Computed values

isolated gold adatom on the (110) surface of copper subjected to 3% tensile biaxial strain
functional: transition-state theory on PBEsol with r2SCAN+rVV10's prefactor
remark: not checked against measurements; the prefactor is assumed, and may be tenfold off
exchange rate per path with a surface atom at 25 °C: 120000 s⁻¹
exchange rate per path with a surface atom at 100 °C: 3.2e+06 s⁻¹
exchange rate per path with a surface atom at 250 °C: 1.3e+08 s⁻¹
exchange rate per path with a surface atom at 400 °C: 1e+09 s⁻¹

amorphous In-Zn mixed oxide with a molar In-to-Zn ratio of 1:1, In atom (with a share of the trapped electrons; neighbours O at 2.15, 2.29, 2.29, 2.36 and 2.38 Å; nearest metal Zn at 2.79 Å; 3.97 Å from the defect) at an O vacancy holding one H (charge -1; as H on metal; the missing O was bonded to 1 In and 2 Zn; nearest metals Zn at 1.8 Å, In at 2.4 Å, Zn at 2.4 Å, In at 3.4 Å and Zn at 3.7 Å)
functional: LAK on r2SCAN geometries
remark: such values missed their lab check, which had only other elements; a learned potential made the glass; it may ionize in a larger cell; metals trap two of the electrons, and in HSE06 such forms are almost never as stable as charge +1
quadrupole coupling constant C_Q of ¹¹⁵In: 219 MHz
quadrupolar asymmetry: 0.40

Ti-doped polar orthorhombic ZrO2 (Pca2₁) with Ti on 12.5% of cation sites, (001) film at 0% biaxial strain, one quasi-random Zr28Ti4O64 cell, uniform polarization reversal with oxygen crossing the cation planes, through Pbcm
functional: r2SCAN+rVV10
average volume per cation in the transition-state structure: 32.66 Å3
computed energy gap (at the transition state): 3.41 eV

gas-phase ligand-exchange reaction SiF4 + BBr3 → SiBrF3 + BBr2F
functional: ωB97X-D3(BJ)
reacting Si-F bond length in reactant 1: 1.57 angstrom
Mayer bond order (MBO) of the reactive Si–F bond in the first reactant: 1.20
atomic charge of Si in the first reactant from Hirshfeld population analysis: 0.69 e
d(B–Br) of the reacting bond in the second reactant: 1.89 angstrom
Mayer bond order of the reacting B-Br bond in the second reactant: 1.38
Hirshfeld partial charge on the B atom of the second reactant: 0.09 e

adsorbed NH2 on a hydroxylated monoclinic ZrO2(-111) slab with 2.3 terminal OH, 2.3 bridging OH and 2.3 H2O per square nanometre, coverage 0.75 per nm², intact
functional: r2SCAN+rVV10
surface deformation energy: 0.18 eV
deformation energy of the adsorbate: 0.02 eV
interaction energy of adsorbate and substrate frozen in their adsorbed geometries: -1.28 eV
non-local dispersion part of the adsorption energy: -0.15 eV
ΔZPE_ads: 0.13 eV
highest harmonic wavenumber of the adsorbate: 3520 cm^-1

pre-reaction complex of the gas-phase protolysis YCl3 + CH3OH → Y(CH3O)Cl2 + HCl, singlet
functional: ωB97X-D3(BJ)
Y-Cl internuclear distance for the bond broken in going from reactants to products: 2.46 angstrom
Mayer bond order of the reaction's scissile Y–Cl bond: 0.95
H-O internuclear distance for the bond broken in going from reactants to products: 0.97 angstrom
Mayer bond order of the reaction's scissile H–O bond: 0.94
Y–O distance (bond formed in the reaction): 2.30 angstrom
MBO(Y–O) for the bond formed during the reaction: 0.31

gas-phase dissociative ionization e⁻ + TeH(OtBu) → TeH + OtBu⁺ (rearranged) + 2 e⁻
functional: ωB97M-V//ωB97X-D3(BJ)
remark: not checked against measurements
Eth (thermochemical, 0 K): 7.86 eV

bare β-Ga2O3(010), ligand transfer O* + TiF4 → O-TiF3* + F*, which hands F to a top Ga atom (originally bonded to 3 O), 1.37 nm² cell
functional: RPBE//r2SCAN+rVV10
remark: not checked against measurements; a higher saddle may lie on the way; the saddle may be that of another motion; the surface is metastable, as it has a lower form
reaction barrier with respect to the adsorbed reactant: 0.00 eV
saddle-point energy relative to the separated reactants: -1.32 eV
energy barrier for the back reaction: 0.17 eV

ZrCl4 adsorbed on Ge(111), with one Cl on each top Ge atom, coverage 0.80 per nm², intact
functional: r2SCAN+rVV10
remark: not checked against measurements
adsorption energy, defined as E(adsorbate/surface) − E(surface) − E(free adsorbate): -0.33 eV

aqueous-phase reaction of HF2⁻ and NH4⁺ with the silicon cluster model SiH(OH)2-SiH3 that breaks the Si–Si bond, 3 further explicit waters, etchant at 1 mol/L, its parts already together, associative path
functional: LC-ωPBE-D3(BJ)/SMD//B3LYP-D4
remark: this method missed its lab check
Gibbs free energy of activation ΔG‡ at 25 °C for the greatest climb from the reactants or any previously reached minimum: 78.4 kJ/mol
base-10 logarithm of the per-bond Eyring rate in s⁻¹ at 25 °C and a pre-associated etchant concentration of 1 mol L⁻¹: -0.9

W (Im-3m), step along [010] on the (100) surface, unreconstructed, one layer high, from the vicinal (301) surface with terraces 4.7 Å wide
functional: DFT-PBEsol
remark: such dipoles came out smaller than the few measured ones
step-edge dipole p_step per unit cell along the step (positive if the work function drops): 0.020 D

Ir(acac)(CO)2(a) → Ir(CO)2(a) + acac(a) on O-covered Ir(211), 7.7 O per nm², 1.82 nm² cell, acac: acetylacetonate
functional: RPBE//rev-vdW-DF2
remark: an adsorbed state may be short-lived; it may split as it lands; the reactant is unbound in this method, so this means little
activation barrier relative to the adsorbed reactant: 0.58 eV

Al(CH3CH(CH2)CH3)2(EtCp)(ads) → Al(CH3CH(CH2)CH3)2(ads) + EtCp(ads) on RuAl(110) with mixed Al/Ru termination
functional: r2SCAN+rVV10//rev-vdW-DF2
remark: the same calculation in rev-vdW-DF2 missed its lab check; the slab's lower magnetic state isn't used
ETS relative to the gas-phase reactant: -3.62 eV

aqueous equilibrium [Ce(H2O)9]⁴⁺ + C5H7O2⁻ ⇌ [Ce(C5H7O2)(H2O)6]³⁺ + 3 H2O, ligand, in any protonation state: acetylacetonate
functional: PBE0-D3(BJ)/SMD//B3LYP-D4 with no outer waters
remark: the same calculation in ωB97M-V/SMD missed its lab check; the method's mean absolute error on like measurements is 10.0 log units
common logarithm of the equilibrium binding constant at 25 °C: 30.0

In-Ga-Zn oxide (amorphous, 2:1:3 metal atomic ratio), O atom (bonded to 1 In and 3 Zn; to 4 Zn without the defect; 2.72 Å from the defect) at interstitial H (charge +1; as a hydroxyl; nearest metals Zn at 2.4 Å, Ga at 2.4 Å, In at 2.4 Å, Zn at 2.6 Å and In at 2.7 Å)
functional: DFT (r2SCAN)
remark: such values missed their lab check; a learned potential made the glass; includes a lasting rearrangement of the glass
electric quadrupole coupling constant C_Q of the O-17 nucleus: -2.88 MHz
quadrupolar asymmetry: 0.10

fourth transition state in the aqueous cleavage of the Si-H bond of SiF3-H by HF2⁻ with NH4⁺, 3 further explicit waters, etchant at 1 mol/L, its parts already together, associative path; at this point: Si-F forms and H transfer
functional: ωB97M-V/SMD//B3LYP-D4
Wiberg bond order (WBO) of the silicon–hydrogen bond to the leaving group: 0.81
intrinsic atomic orbital partial charge on the central silicon atom: 1.78 e
IAO-derived partial atomic charge on the H being displaced: -0.28 e
Si-F Wiberg bond order (forming bond): 0.15